First-principles data

HSE06 run on amorphous Si76Y16Ti8 oxynitride with 17% N (remark: a learned potential made the glass) finished: theoretical band gap (tail states included) = 3.44 eV
HSE06 run on non-crystalline MgO-SiO₂ (48 mol% SiO₂, balance MgO) (remark: a learned potential made the glass) finished: theoretical band gap (tail states included) = 5.14 eV
HSE06 run on non-crystalline Al₂O₃-doped SiO₂ (22.7 mol% Al₂O₃) (remark: a learned potential made the glass) finished: theoretical band gap (tail states included) = 5.97 eV
r2SCAN run on non-crystalline Y₂O₃-doped SiO₂ (21.2 mol% Y₂O₃) (remark: a learned potential made the glass) finished: theoretical band gap (tail states included) = 4.69 eV
HSE06 run on non-crystalline Al₀.₄₃Si₀.₄La₀.₁₇OxNy (N/(N+O) = 0.32) (remark: a learned potential made the glass) finished: theoretical band gap (tail states included) = 4.36 eV
HSE06 run on non-crystalline SiO₂-Al₂O₃ (29 mol% Al₂O₃, balance SiO₂) (remark: a learned potential made the glass) finished: theoretical band gap (tail states included) = 5.80 eV
r2SCAN run on non-crystalline La₂O₃-Al₂O₃-SiO₂-TiO₂ (33.9 mol% Al₂O₃, 12.5 mol% SiO₂ and 8.9 mol% TiO₂, balance La₂O₃) (remark: a learned potential made the glass) finished: theoretical band gap (tail states included) = 3.82 eV
HSE06 run on non-crystalline Mg₀.₅Si₀.₅OxNy (N/(N+O) = 0.06) (remark: a learned potential made the glass) finished: theoretical band gap (tail states included) = 4.70 eV
r2SCAN run on non-crystalline SiOxNy (N/(N+O) = 0.28) (remark: a learned potential made the glass) finished: theoretical band gap (tail states included) = 3.58 eV
r2SCAN run on non-crystalline La₂O₃-SiO₂-Ta₂O₅-Al₂O₃ (32.4 mol% La₂O₃, 9.6 mol% Ta₂O₅ and 5.1 mol% Al₂O₃, balance SiO₂) (remark: a learned potential made the glass) finished: theoretical band gap (tail states included) = 4.32 eV
HSE06 run on non-crystalline SiO₂-SrO-Y₂O₃ (33 mol% SrO and 9.9 mol% Y₂O₃, balance SiO₂) (remark: a learned potential made the glass) finished: theoretical band gap (tail states included) = 5.60 eV
HSE06 run on amorphous Al51Si49 oxide (remark: a learned potential made the glass) finished: theoretical band gap (tail states included) = 5.70 eV
r2SCAN run on non-crystalline Al₂O₃-SiO₂-Y₂O₃ (28.6 mol% Al₂O₃ and 21.8 mol% Y₂O₃, balance SiO₂) (remark: a learned potential made the glass) finished: theoretical band gap (tail states included) = 4.57 eV
HSE06 run on non-crystalline SiO₂-La₂O₃-TiO₂ (22.7 mol% La₂O₃ and 6.1 mol% TiO₂, balance SiO₂) (remark: a learned potential made the glass) finished: theoretical band gap (tail states included) = 5.36 eV
HSE06 run on amorphous Si39Sr39Mg22 oxynitride with 23% N (remark: a learned potential made the glass) finished: theoretical band gap (tail states included) = 3.59 eV
HSE06 run on amorphous Si46Y34Al20 oxynitride with 27% N (remark: a learned potential made the glass) finished: theoretical band gap (tail states included) = 4.49 eV